Computed values

CoRuCu2Al8 (No. 139) / DFT (PBEsol) / theoretical density 4.415 g/cm3 / mean NN distance 2.452 Å / lattice parameter a 5.737 Å / lattice parameter c 11.49 Å / mean bond length at the Ru site for 8-fold coordination 2.494 Å / mean bond length at the Co site for 8-fold coordination 2.434 Å
Ga2Al2Se3S3 (Cm) / DFT (PBEsol) / theoretical density 4.295 g/cm3 / mean NN distance 2.375 Å / lattice parameter a 15.58 Å / lattice parameter b 3.713 Å / lattice parameter c 7.201 Å / lattice parameter β (conventional cell) 102.3 degrees
Li4Cl3F (Pm-3m) / DFT (r2SCAN) / theoretical density 2.134 g/cm3 / mean NN distance 2.460 Å / lattice parameter a 4.920 Å / mean bond length at the F site for 6-fold coordination 2.460 Å / mean bond length at the Cl site for 6-fold coordination 2.460 Å
Cu3TaSeS3 (R3m) / DFT (PBE) / theoretical density 5.171 g/cm3 / mean NN distance 2.349 Å / lattice parameter a 7.996 Å / lattice parameter c 9.513 Å / mean bond length at the S site for 4-fold coordination 2.355 Å / mean bond length at the Se site for 4-fold coordination 2.499 Å
Li8SbAsV2O12 (No. 5) / DFT (PBE) (remark: not the ground state) / theoretical density 4.041 g/cm3 / mean NN distance 2.004 Å / lattice parameter a 9.835 Å / lattice parameter b 8.912 Å / lattice parameter c 5.188 Å / lattice parameter β (conventional cell) 99.32 degrees
Zr4As5P3 (No. 6) / DFT (PBEsol) / theoretical density 6.494 g/cm3 / mean NN distance 2.656 Å / lattice parameter a 6.649 Å / lattice parameter b 3.600 Å / lattice parameter c 8.893 Å / lattice parameter β (conventional cell) 90.08 degrees
Cs6TeSF2 (Fm-3m) / DFT (PBE) / theoretical density 4.179 g/cm3 / mean NN distance 3.154 Å / lattice parameter a 11.65 Å / mean bond length at the Te site for 12-fold coordination 4.119 Å / mean bond length at the S site for 12-fold coordination 4.119 Å
Pd4Te5Se3 (R3) / DFT (r2SCAN) / theoretical density 7.756 g/cm3 / mean NN distance 2.664 Å / lattice parameter a 9.233 Å / lattice parameter c 11.31 Å / mean bond length at the Te site for 4-fold coordination 2.725 Å / mean bond length at the Se site for 4-fold coordination 2.683 Å
Na8TiSn3O12 (No. 5) / DFT (PBEsol) / theoretical density 4.550 g/cm3 / mean NN distance 2.137 Å / lattice parameter a 5.493 Å / lattice parameter b 9.524 Å / lattice parameter c 11.04 Å / lattice parameter β (conventional cell) 99.71 degrees
anyuiite (AuPb2) / DFT (r2SCAN) / theoretical density 12.89 g/cm3 / mean NN distance 3.046 Å / lattice parameter a 7.403 Å / lattice parameter c 5.747 Å / mean bond length at the Au site for 10-fold coordination 3.081 Å [measured: a = 7.325, c = 5.655 Å (CuAl2 type)]
Ag4Al3GaO8 (No. 166) / DFT (PBEsol) / theoretical density 6.581 g/cm3 / mean NN distance 1.967 Å / lattice parameter a 5.819 Å / lattice parameter c 18.33 Å / mean bond length at the Ga site for 6-fold coordination 1.984 Å / mean bond length at the Al site for 6-fold coordination 1.925 Å
Ti4Co3IrSb4 (No. 215) / DFT (r2SCAN) / theoretical density 8.321 g/cm3 / mean NN distance 2.555 Å / lattice parameter a 5.935 Å / mean bond length at the Co site for 8-fold coordination 2.553 Å / mean bond length at the Ir site for 8-fold coordination 2.623 Å